{"formula": "(101) surface of α-cristobalite SiO2 with a single-silanol density of 4.9 nm⁻²", "case": "C atom (in a molecule with no bond to the surface; bonded to 3 H and C; one of 4 alike) of intact adsorbed Si(OEt)4, adsorbate coverage of 0.61 per nm²", "xc": "r2SCAN on r2SCAN+rVV10 geometries", "ground-state Bader charge of C [e]": 0.03, "Bader charge of C with the core hole (hole charge included) [e]": -1.12, "core-hole-induced increase in the adsorbate's Bader electron count (overestimates CT)": 0.05, "max–min spread in initial-state C 1s chemical shifts among like atoms [eV]": 0.39}